## CuRuO$_3$ (P1, #1)
r2SCAN results
max. atomic moment: 0.95 μB
spontaneous magnetization: 0.00 T
absolute spin polarisation at the Fermi level: 3 %

## CeScH$_6$ (Pmm2, #25)
the learned potential PET-OMATPES, at its own relaxed structure and not DFT's results
mean atomic volume of the MLFF-optimized structure: 8.48 Å^3/atom
MLIP formation energy (MLIP-relaxed structures): -0.542 eV/atom
MLIP energy above competing phases (MLIP-relaxed structures): 74 meV atom⁻¹

## PtSe (R-3m)
r2SCAN results
bulk elastic modulus: 57 GPa

## FeInZr$_2$AsO$_5$ (P2$_1$/c, #14)
r2SCAN results
volume: 14.4 Å^3/atom